First-principles data

compound & case & method & remark & result \\
\hline
amorphous In-Zn-O with In:Zn = 2:1 & O atom (bonded to 1 In and 3 Zn at 1.99 to 2.15 Å), defect-free quenched configuration #5 & LAK on r2SCAN geometries & such values missed their lab check; a learned potential made the glass & ¹⁷O QCC (C_Q) -2.99 MHz \\
F2 + bare rutile TiO2(110) system & associative (non-dissociative) adsorption at 0.87 nm⁻² & HSE06-D3//r2SCAN+rVV10 & not checked against measurements; depends on the slab's thickness; at best metastable, as a reacted form is lower in r2SCAN+rVV10 & adsorbate binding energy Eb (more negative = stronger binding) -0.05 eV \\